Simulation summary

Q: What does the study of doping limits (r²SCAN, against HSE06's band edges) give for CdIn4As4Se (R3m)?
A: The n-type Fermi-level pinning position below the conduction band edge is -0.703 eV and the lowest Fermi level attainable by p-type doping, referenced to the VBM is 0.14 eV.

Q: What does the study of doping limits (r²SCAN+rVV10, against HSE06's band edges) give for Ag2Al2Te3S (C2)?
A: The n-type Fermi-level pinning position below the conduction band edge is 1.02 eV and the lowest Fermi level attainable by p-type doping, referenced to the VBM is -0.03 eV.

Q: What does the study of doping limits (r²SCAN+rVV10, against HSE06's band edges) give for Ca5Si2N6 (C2/c)?
A: The n-type Fermi-level pinning position below the conduction band edge is 0.03 eV, the lowest Fermi level attainable by p-type doping, referenced to the VBM is 0.16 eV and the max(n-type doping limit below CBM, p-type doping limit above VBM) is 0.16 eV.

Task: estimate the the study of doping limits (r²SCAN+rVV10, against HSE06's band edges) result for Tl9HoTe6 (I4/m).
Answer: n-type Fermi-level pinning position below the conduction band edge 0.28 eV and lowest Fermi level attainable by p-type doping, referenced to the VBM -0.51 eV

Q: What does the study of doping limits (r²SCAN, against HSE06's band edges) give for Cd2OS (I-42d)?
A: The n-type Fermi-level pinning position below the conduction band edge is -1.93 eV, the lowest Fermi level attainable by p-type doping, referenced to the VBM is 0.63 eV and the doping limit (lesser of n-type and p-type) is -1.93 eV.

Task: estimate the the study of doping limits (r²SCAN+rVV10, against HSE06's band edges) result for Ca5Sn2As6 (Pbam).
Answer: n-type Fermi-level pinning position below the conduction band edge -0.34 eV, lowest Fermi level attainable by p-type doping, referenced to the VBM -0.50 eV and doping limit (lesser of n-type and p-type) -0.50 eV

Task: estimate the the study of doping limits (r²SCAN, against HSE06's band edges) result for MgZnSi2P4 (I-4).
Answer: n-type Fermi-level pinning position below the conduction band edge -0.15 eV and lowest Fermi level attainable by p-type doping, referenced to the VBM 0.51 eV

Q: What does the study of doping limits (r²SCAN, against HSE06's band edges) give for Ga10Ge2O19 (Cmc21)?
A: The n-type Fermi-level pinning position below the conduction band edge is 0.48 eV and the lowest Fermi level attainable by p-type doping, referenced to the VBM is 2.62 eV.

Q: What does the study of doping limits (r²SCAN, against HSE06's band edges) give for CsV3O8 (P21/m)?
A: The n-type Fermi-level pinning position below the conduction band edge is -0.38 eV.

Q: What does the study of doping limits (r²SCAN+rVV10, against HSE06's band edges) give for ScAsTe (Pnma)?
A: The n-type Fermi-level pinning position below the conduction band edge is 0.054 eV and the lowest Fermi level attainable by p-type doping, referenced to the VBM is -0.79 eV.

Task: estimate the the study of doping limits (r²SCAN, against HSE06's band edges) result for CsCuO2 (Cmcm).
Answer: n-type Fermi-level pinning position below the conduction band edge -0.60 eV and lowest Fermi level attainable by p-type doping, referenced to the VBM 1.22 eV

Q: What does the study of doping limits (r²SCAN, against HSE06's band edges) give for AgAlSeS (Cc)?
A: The n-type Fermi-level pinning position below the conduction band edge is 0.97 eV, the lowest Fermi level attainable by p-type doping, referenced to the VBM is 0.04 eV and the doping limit (lesser of n-type and p-type) is 0.04 eV.

Task: estimate the the study of doping limits (r²SCAN, against HSE06's band edges) result for BaAu2O4 (I41/a).
Answer: n-type Fermi-level pinning position below the conduction band edge -0.36 eV

Task: estimate the the study of doping limits (r²SCAN+rVV10, against HSE06's band edges) result for Cd4TeSe3 (Pmm2).
Answer: n-type Fermi-level pinning position below the conduction band edge -0.737 eV and lowest Fermi level attainable by p-type doping, referenced to the VBM -0.19 eV

Q: What does the study of doping limits (r²SCAN+rVV10, against HSE06's band edges) give for half-Heusler YPtSb?
A: The n-type Fermi-level pinning position below the conduction band edge is -0.50 eV and the lowest Fermi level attainable by p-type doping, referenced to the VBM is -1.51 eV.

Task: estimate the the study of doping limits (r²SCAN, against HSE06's band edges) result for MgAs2O6 (P-31m).
Answer: n-type Fermi-level pinning position below the conduction band edge 0.72 eV, lowest Fermi level attainable by p-type doping, referenced to the VBM 1.20 eV and doping limit (lesser of n-type and p-type) 0.72 eV

Q: What does the study of doping limits (r²SCAN+rVV10, against HSE06's band edges) give for BaTe3 (P-421m)?
A: The n-type Fermi-level pinning position below the conduction band edge is 0.25 eV and the lowest Fermi level attainable by p-type doping, referenced to the VBM is -0.14 eV.

Q: What does the study of doping limits (r²SCAN+rVV10, against HSE06's band edges) give for HfSe2 (R-3m)?
A: The n-type Fermi-level pinning position below the conduction band edge is -1.06 eV and the lowest Fermi level attainable by p-type doping, referenced to the VBM is -0.01 eV.

Task: estimate the the study of doping limits (r²SCAN, against HSE06's band edges) result for SbO(PO4) (C2/c).
Answer: n-type Fermi-level pinning position below the conduction band edge -0.88 eV and lowest Fermi level attainable by p-type doping, referenced to the VBM 1.15 eV

Q: What does the study of doping limits (r²SCAN, against HSE06's band edges) give for chalcopyrite MgGeP2?
A: The n-type Fermi-level pinning position below the conduction band edge is 0.18 eV and the lowest Fermi level attainable by p-type doping, referenced to the VBM is 0.39 eV.

Task: estimate the the study of doping limits (r²SCAN, against HSE06's band edges) result for Ba3W2O9 (R-3c).
Answer: n-type Fermi-level pinning position below the conduction band edge 0.41 eV and lowest Fermi level attainable by p-type doping, referenced to the VBM 1.21 eV

Q: What does the study of doping limits (r²SCAN, against HSE06's band edges) give for Ruddlesden-Popper Ba2ZrO4 (I4/mmm)?
A: The n-type Fermi-level pinning position below the conduction band edge is -0.45 eV and the lowest Fermi level attainable by p-type doping, referenced to the VBM is 0.86 eV.

Q: What does the study of doping limits (r²SCAN+rVV10, against HSE06's band edges) give for Ag2HgSnTe2Se2 (C2)?
A: The n-type Fermi-level pinning position below the conduction band edge is -0.15 eV and the lowest Fermi level attainable by p-type doping, referenced to the VBM is 0.23 eV.

Task: estimate the the study of doping limits (r²SCAN+rVV10, against HSE06's band edges) result for Tl2SrTe2 (R-3m).
Answer: n-type Fermi-level pinning position below the conduction band edge 1.11 eV, lowest Fermi level attainable by p-type doping, referenced to the VBM -0.96 eV and doping limit (lesser of n-type and p-type) -0.96 eV